First-principles data

DFT (LDA) gives Hf3GaN2 (Immm) (remark: doubtful: it includes the strain energy of another functional's geometry) an enthalpy of formation of -1.25 eV atom⁻¹.
RPA@r2SCAN gives HfVMo2N4 (P3m1) an enthalpy of formation of -0.77 eV atom⁻¹.
DFT-PBEsol gives In4AuCoLa12 (P-62m) an enthalpy of formation of -0.37 eV atom⁻¹.
DFT-r2SCAN gives Ni2CoTa3Si3 (P3m1) an enthalpy of formation of -0.20 eV atom⁻¹.
PET-OMat-S (machine-learned potential) predicts that Lu6ZnAl5 (Cmmm) has an enthalpy of formation of -0.37 eV atom⁻¹.
DFT-PBEsol predicts that CuKCsBrCl6 (P4_2/mmc) has an enthalpy of formation of -1.06 eV atom⁻¹.
rVV10 predicts that C2H7ClN4O4Se (P-1) has an enthalpy of formation of -0.21 eV atom⁻¹.
SevenNet-l3i5 (machine-learned potential) gives cubic CaTiO3 (Pm-3m) an enthalpy of formation of -3.08 eV atom⁻¹. When CaTiO3 (orthorhombic perovskite, Pnma) is measured, the formation enthalpy is -1660.6 kJ/mol (298 K).
TM predicts that GaNiCo8Ta2 (P3m1) (remark: doubtful: it includes the strain energy of another functional's geometry) has an enthalpy of formation of -0.09 eV atom⁻¹.
DFT-r2SCAN gives Cr6PdGa (Pm-3) an enthalpy of formation of 0.30 eV atom⁻¹.
vdW-DF2 predicts that C22H12S4 (P-1) has an enthalpy of formation of -0.11 eV atom⁻¹.
r2SCAN+rVV10 predicts that Sn2In2Te5 (P3m1) (P3m1 order with 21% unlike pairs) has an enthalpy of formation of -0.33 eV atom⁻¹.
DFT-r2SCAN gives PtBaTl2O4 (I-4m2) (remark: doubtful: a missing or small moment may come from starting with too little spin, or none) an enthalpy of formation of -1.17 eV atom⁻¹.
DFT-r2SCAN gives Pd3Na2O4 (Immm) an enthalpy of formation of -1.04 eV atom⁻¹.
PET-OMat-S (machine-learned potential) gives Au4YLa3Ge4 (C2/m) an enthalpy of formation of -0.87 eV atom⁻¹.
DFT-HSE06 predicts that K5AuP2 (R-3m) has an enthalpy of formation of -0.39 eV atom⁻¹.